DFT results

r2SCAN predicts that SrSc2In9 (space group P4/mmm) has an imaginary part of the dielectric constant due to interband transitions at 0.5 eV of 70, an imaginary part of the dielectric constant due to interband transitions at 0.75 eV of 59, an imaginary part of the dielectric constant due to interband transitions at 1 eV of 52, an imaginary part of the dielectric constant due to interband transitions at 1.25 eV of 48, an imaginary part of the dielectric constant due to interband transitions at 1.5 eV of 40 and an imaginary part of the dielectric constant due to interband transitions at 2 eV of 22.
r2SCAN gives Ca$_2$Zn$_2$Ge (space group C2/m) a ρλ product along the least favorable axis of 40.9 ×10⁻¹⁶ Ω m².
r²SCAN+rVV10 gives C6H12PN3 (space group R3m) a hole effective mass in the ab plane of 1.9 m0 and an effective mass of holes in the c direction of 5.4 m0.
r²SCAN+U predicts that TiGeVO$_6$ (space group P4$_2$nm) has a theoretical smallest valence-to-conduction band separation at the same k-point of 1.61 eV.
r²SCAN+U gives K2LiCeCl6 (space group P21/c) a magnetic polarization J of 0.042 T.
r²SCAN+rVV10 shifted to the HSE06 gap predicts that YMgInSe$_3$ (space group Cmcm) has a refractive index n (λ → ∞) of 2.67, an optical permittivity ε$_{opt}$ of 7.15, a refractive index at a wavelength of 589 nm of 2.96, a double refraction at long wavelengths of 0.062, a birefringence at 589 nm of 0.122 and a photon energy hν at the 1 per micron onset of direct absorption of 2.74 eV.
r2SCAN gives Cs$_2$KZnF$_6$ (space group Fm-3m) an imaginary part of the dielectric constant due to interband transitions at 0.5 eV of 0.00, an imaginary part of the dielectric constant due to interband transitions at 0.75 eV of 0.01, an imaginary part of the dielectric constant due to interband transitions at 1 eV of 1.0, an imaginary part of the dielectric constant due to interband transitions at 1.25 eV of 1.2, an imaginary part of the dielectric constant due to interband transitions at 1.5 eV of 0.32 and an imaginary part of the dielectric constant due to interband transitions at 2 eV of 0.00.
r2SCAN predicts that Zr$_2$Si$_2$TeS (space group P4mm) has a modulus of rigidity (G) of 60.9 GPa, an E-modulus of 143 GPa, a Poisson's coefficient ν of 0.17, a density of 5.53 g cm⁻³, a bulk modulus of 59.7 GPa and a universal elastic anisotropy (A$_U$) of 1.8.
r²SCAN+rVV10 gives Ba$_2$TiTe$_4$ (space group P2$_1$/m) a mean net atomic charge of Ba from Bader analysis of 1.44 e, a mean net atomic charge of Ti from Bader analysis of 1.46 e and a mean net atomic charge of Te from Bader analysis of -1.08 e.
r2SCAN predicts that Ca2Au4Zn3Sn (space group P-4m2) has a R at λ = 450 nm of 71 %, a R at λ = 550 nm of 74 %, a R at λ = 633 nm of 72 % and a R at λ = 650 nm of 72 %.
r2SCAN gives Ca3Al5 (space group P63/mmc) a theoretical band gap of 0.00 eV.
r2SCAN gives Ti$_3$Ru$_2$Sn$_3$ (space group P-62m) a main component V$_{zz}$ of the EFG tensor at Ti of 5.22 ×10²¹ V/m², an EFG asymmetry parameter η at the Ti site of 0.35, a magnitude of C$_Q$(Ti) of 31.2 MHz, a position of the highest-frequency peak in the titanium NQR spectrum of 6.60 MHz, a main component V$_{zz}$ of the EFG tensor at Ru of 2.40 ×10²¹ V/m² and an EFG asymmetry parameter η at the Ru site of 0.00.